First-principles data

bulk CaF2 in Fm-3m, etch reaction CaF2(s) + 2 PMe3(g) → CaF2(PMe3)2(g) | HSE06-D3(BJ)//r²SCAN+rVV10 (remark: only r2SCAN+rVV10 has a lab check's verdict) | energy of the overall reaction per atom removed: 2.88 eV
amorphous-phase ZrF4, reaction Zr* + 4 F* + 4 Zn(C2H5)2(g) → Zr vacancy + Zr(C2H5)4(g) + 4 ZnF(C2H5)(g) at a top Zr atom (originally bonded to 6 F), simulation cell with a 1.39 nm² cross-section parallel to the surface | rev-vdW-DF2//r²SCAN+rVV10 (remark: r2SCAN+rVV10 missed its lab check on which materials etch; one site of one small amorphous model) | energy of the overall reaction per atom removed: 7.41 eV
YF3 (010), reaction Y* + 3 F* + 2 PMe3(g) → Y vacancy + YF3(PMe3)2(g) at a top Y atom (originally bonded to 8 F), simulation cell with a 1.66 nm² cross-section parallel to the surface | RPBE//r²SCAN+rVV10 (remark: not checked against measurements) | energy of the overall reaction per atom removed: 2.08 eV
fluorinated rutile SnO2(110) (9.3 F/nm²), reaction Sn* + 4 F* + HNMe2(g) → Sn vacancy + SnF3(NMe2)(g) + HF(g) at a top Sn atom (originally bonded to 5 O and 1 F), simulation cell with a 1.29 nm² cross-section parallel to the surface | HSE06-D3(BJ)//r²SCAN+rVV10 (remark: r2SCAN+rVV10 missed its lab check on which materials etch; sensitive to the slab's thickness) | energy of the overall reaction per atom removed: 5.98 eV
fluorinated Y2O3(111) surface of the bixbyite phase at a F coverage of 3.1 nm⁻², reaction Y* + 3 F* + 3 H2(g) → Y vacancy + YH3(g) + 3 HF(g) at a top Y atom (originally bonded to 3 O and 3 F), simulation cell with a 1.94 nm² cross-section parallel to the surface | RPBE//r²SCAN+rVV10 (remark: r2SCAN+rVV10 missed its lab check on which materials etch) | energy of the overall reaction per atom removed: 13.21 eV
SrF2(111), reaction Sr* + 2 F* + 2 HBr(g) → Sr vacancy + SrBr2(g) + 2 HF(g) at a top Sr atom (originally bonded to 7 F), 1.29 nm² cell | r²SCAN+rVV10 (remark: this method missed its lab check on which materials etch) | energy of the overall reaction per atom removed: 5.98 eV
BaF2 (111), reaction Ba* + 2 F* + 2 C2H6(g) → Ba vacancy + Ba(C2H5)2(g) + 2 HF(g) at a top Ba atom (originally bonded to 7 F), simulation cell with a 1.48 nm² cross-section parallel to the surface | HSE06-D3(BJ)//r²SCAN+rVV10 (remark: r2SCAN+rVV10 missed its lab check on which materials etch) | energy of the overall reaction per atom removed: 11.53 eV
β-ZrF4(-111), reaction Zr* + 4 F* + 4 HNMe2(g) → Zr vacancy + Zr(NMe2)4(g) + 4 HF(g) at a top Zr atom (originally bonded to 6 F), 1.80 nm² cell | rev-vdW-DF2//r²SCAN+rVV10 (remark: r2SCAN+rVV10 missed its lab check on which materials etch) | energy of the overall reaction per atom removed: 6.73 eV
GaF3(01-12) with one added GaF3 unit, reaction Ga* + 3 F* + HI(g) → GaF2I(g) + HF(g) at the added Ga atom (originally bonded to 6 F), 2.01 nm² cell | ωB97M-V//r²SCAN+rVV10 (remark: r2SCAN+rVV10 missed its lab check on which materials etch) | energy of the overall reaction per atom removed: 2.16 eV
SnF4 (001), reaction Sn* + 4 F* + 3 CF3COOH(g) → Sn vacancy + SnF(CF3COO)3(g) + 3 HF(g) at a top Sn atom (originally bonded to 6 F), simulation cell with a 1.65 nm² cross-section parallel to the surface | ωB97M-V//r²SCAN+rVV10 (remark: r2SCAN+rVV10 missed its lab check on which materials etch) | energy of the overall reaction per atom removed: 4.05 eV
bulk crystalline CuCl in F-43m, etch reaction CuCl(s) + PMe3(g) → CuCl(PMe3)(g) | ωB97M-V//r²SCAN+rVV10 (remark: only r2SCAN+rVV10 has a lab check's verdict) | energy of the overall reaction per atom removed: 0.12 eV
bulk crystalline CaO in Fm-3m, etch reaction CaO(s) + 2 HCOOH(g) → Ca(HCOO)2(g) + H2O(g) | RPBE//r²SCAN+rVV10 (remark: only r2SCAN+rVV10 has a lab check's verdict) | energy of the overall reaction per atom removed: -0.13 eV